DFT results

| crystal | symmetry | system | method | remark | result |
|---|---|---|---|---|---|
| AlP | F$\bar{4}$3m | substitutional Zn on the Al site at the (111) intrinsic stacking fault, charge state -1, relative to its bulk site on the lower-energy side of the polar fault | HSE06 on r²SCAN geometries (VASP) | not checked against measurements; uncertain by about 0.005 eV from the potential step across the fault | segregation energy in a hexagonally stacked layer 0.4 Å from the fault centre towards the cation face 0.030 eV; relative defect energy ΔE at a hexagonal (h) site 2.8 Å from the fault mid-plane towards the anion-polar face -0.005 eV; E$_{site}$ (cubic stacking, 5.9 Å from the fault midplane toward the anion face) -0.004 eV |
| 4H-SiC(0001) with bilayer-height steps and H termination away from the reaction site | - | reaction SiHCl(g) → SiHCl* (addition to dangling bonds; one Si atom bonds to the bare site) at a bare C atom at a step's edge, neighbouring C atom carrying H, lateral cell area 2.62 nm² | r²SCAN+rVV10 | - | zero-point correction to ΔE$_{rxn}$, from the separated reactants to the product 0.11 eV |
| the second transition state in the aqueous cleavage of the Si-N bond of Si(OH)3-NHSiF3 (a cluster model of silicon nitride) by OH⁻ | - | 3 further explicit waters, etchant at 1 mol/L, associative path; at this point: H transfer | ωB97M-V/SMD//B3LYP-D4 | - | WBI(Si–N_leaving) 0.37; IAO partial charge of the central Si 1.86 e; net atomic charge of the leaving N from IAO population analysis -1.04 e |
| initially bare TiN(100), then modified (N replaced by O: 8.4 per nm²) | - | recoil ejection of Ti from the surface, kick along the outward normal to the Ti atom, which has 2 Ti-N and 3 Ti-O bonds to the surface and lies 0.36 Å below the highest atom, 0.71 nm² cell at 0 K, one trajectory after a recoil of 6.922 eV | r²SCAN molecular dynamics | - | m(Ti) within the atomic spheres at t = 111.95 fs 2.44 μ_B; m(Ti) within the atomic spheres at t = 142.83 fs 2.49 μ_B |
| oxygen interstitial close to the amorphous Al$_{2}$O$_{3}$/amorphous InGaZnO$_{4}$ interface | - | 0.5 Å deep in the amorphous InGaZnO$_{4}$ measured from interface #1, number of bonds: 1 to O for charge +2 e, 2 to Ga and 1 to Zn for charge -2 e | DFT-r2SCAN | one site in one model; includes a wider rearrangement of the stack; the defect moves or rebonds away from this site; not converged with the cell's size; the same calculation in HSE06 missed its lab check | effective Hubbard correlation energy U of the defect at charge -1 -0.50 eV |
| gaseous Cu(SMe2) | - | name: (dimethyl sulfide)copper | ωB97M-V//ωB97X-D3(BJ) | not checked against measurements; a ground state's spin is unsure | adiabatic electron affinity (optimised anion fragmented but still loosely held together) 0.85 eV |
| Al(CH3CH(CH2)CH3)2F adsorbed on Al-terminated Al3Ti(110) | - | - | rev-vdW-DF2 | some starts fell apart, so it may be short-lived | shortest Al-Al bond length at the adsorbate/surface interface 2.68 Å; shortest Al–Ti bond length between adsorbate and surface 2.88 Å; shortest C–Al bond length between adsorbate and surface 2.27 Å; shortest F–Al bond length between adsorbate and surface 1.88 Å; maximum Al–C bond distance in the adsorbate 2.19 Å; maximum C-C bond length within the adsorbate 1.55 Å |
| diamond cubic Si | - | defect pair of a Co interstitial and a Ge substitutional, charge +1, spin 1, about C2v symmetry, nucleus: Ge with 4 Si at 2.39 to 2.43 Å and 1 Co at 2.77 Å, part of the defect, 2.77 Å from the atom with the most spin | r²SCAN on HSE06 geometries | the isotropic part lacks core polarization | ⁷³Ge Fermi contact hyperfine interaction -3.79 MHz; b(⁷³Ge) (hyperfine tensor with A∥ = a + 2b) 0.35 MHz |
| hydroxylated monoclinic ZrO2(-111), with 4.5 bridging OH per nm² | - | tricarbonyl(2,3-dimethylbutadiene)ruthenium adsorbed, 1.33 nm² cell | transition-state theory on HSE06-D3(BJ)//r²SCAN+rVV10 | not checked against measurements | molecular desorption activation energy from the local Arrhenius slope at 250 °C 1.01 eV; log10 of the rate coefficient for molecular desorption in s⁻¹ at 150 °C 5.9; log10 of the rate coefficient for molecular desorption in s⁻¹ at 250 °C 8.2; log10 of the rate coefficient for molecular desorption in s⁻¹ at 350 °C 9.8; log10 of the rate coefficient for molecular desorption in s⁻¹ at 450 °C 10.9 |
| the reaction Hf(HBr)(NH)Br2* → Hf(NH)Br2* + HBr* on Hf/N-terminated HfN(100) | - | - | rev-vdW-DF2 | this method missed its lab check; freeing the products takes more than this barrier; a reactant or product has no intact minimum; further bonds break past the saddle | energy barrier for the surface reaction from the adsorbed initial state 0.12 eV |
| fluorinated wurtzite ZnO(10-10), with 11.9 F per nm² | - | - | r²SCAN ΔSCF on r²SCAN+rVV10 geometries | its lab check passed, but had no case like this; the surface is metastable, as it has a lower form | binding energy E$_{b}$ of the 1s level of interior oxygen approximately 6 Å deep (with respect to the vacuum level, aligned to one measured peak) 537.17 eV |
| the gas-phase reaction BH2(NMe2) → BH + HNMe2 | - | - | r²SCAN-D4//PBE0-D3(BJ) | not checked against measurements; the program warned about an electronic state | enthalpy change of the reaction at 298 K 533.3 kJ mol⁻¹ |